Computed values

β-W(111)/cubic ZrO₂(111) / r2SCAN+rVV10 with HSE06 band edges (remark: this method failed a lab check: a barrier's change between two metals on one substrate) / n-type Schottky barrier: 1.37 eV / p-type Schottky barrier: 3.63 eV